DFT results

O-precovered Ru(0001) (θ = 0.25 ML, hcp hollows, 2×2 structure), reaction SiMe3(NMe2) → C5H14NSi* + H* (by C-H scission, on the surface's metal atoms; SiMe3(NMe2) = (dimethylamino)trimethylsilane), 1.01 nm² cell, gas at 10 Pa by transition-state theory on r2SCAN+rVV10 (remark: this method missed its lab check on sticking probabilities) -> activation energy of the reaction from the adsorbed state, from the local Arrhenius slope at 250 °C 0.41 eV, log₁₀ of the Arrhenius prefactor for the surface reaction starting from the adsorbed state, in s⁻¹, at 250 °C 13.9, log10 of the forward rate constant from the adsorbed state (s⁻¹) at 250 °C 10.0, log10(k_−1/s⁻¹) for the reverse step at 250 °C 12.1, log10 of the reactive sticking coefficient at 250 °C 0.0
β-Si3N4(0001) with 6.0 OH and 6.0 NH per nm², reaction O-H* + HfCl4 → O-HfCl3* + HCl at a full inhibitor layer of bis(dimethylamino)dimethylsilane (bound by SiMe2(NMe2)2 + H* → SiC4H12N* + C2H7N; 2.0 per nm²), 1.50 nm² cell, gas at 10 Pa by transition-state theory on rev-vdW-DF2//r2SCAN+rVV10 (remark: not checked against measurements; the slab has a lower form; with estimated vibrations) -> activation energy of the reaction from the adsorbed state, from the local Arrhenius slope at 250 °C 1.48 eV, log10 of the forward rate constant from the adsorbed state (s⁻¹) at 250 °C -1.1, log10(k_−1/s⁻¹) for the reverse step at 250 °C 10.4, log10 of the reactive sticking coefficient at 250 °C -12.8
amorphous SiO$_2$ with 4.1 OH/nm², reaction O-H* + MoO2Cl2 → O-MoO2Cl* + HCl at a full inhibitor layer of CF3COOH (bound by CF3COOH + OH* → C2O2F3* + H2O; 3.4 per nm²), 1.45 nm² cell, gas at 10 Pa by transition-state theory on ωB97M-V//r2SCAN+rVV10 (remark: not checked against measurements; one patch of a glass that a learned potential made; the slab has a lower form; with estimated vibrations) -> activation energy of the reaction from the adsorbed state, from the local Arrhenius slope at 400 °C 1.32 eV, log10 of the forward rate constant from the adsorbed state (s⁻¹) at 400 °C 1.7, log10(k_−1/s⁻¹) for the reverse step at 400 °C 8.2, log10 of the reactive sticking coefficient at 400 °C -12.2
bare TiN(100), reaction MoO2Cl2 → MoO2Cl* + Cl* at a full inhibitor layer of aniline (bound by aniline → C6H6N* + ½ H2; 4.5 per nm²), less one molecule per cell,, 1.78 nm² cell, gas at 10 Pa by transition-state theory on r2SCAN+rVV10 (remark: not checked against measurements; with estimated vibrations) -> activation energy of the reaction from the adsorbed state, from the local Arrhenius slope at 400 °C 0.81 eV, log₁₀ of the Arrhenius prefactor for the surface reaction starting from the adsorbed state, in s⁻¹, at 400 °C 13.2, log10 of the forward rate constant from the adsorbed state (s⁻¹) at 400 °C 7.2, log10(k_−1/s⁻¹) for the reverse step at 400 °C 12.2, log₁₀ of the forward reaction rate per surface site (s⁻¹) at 400 °C, back reaction ignored 4.2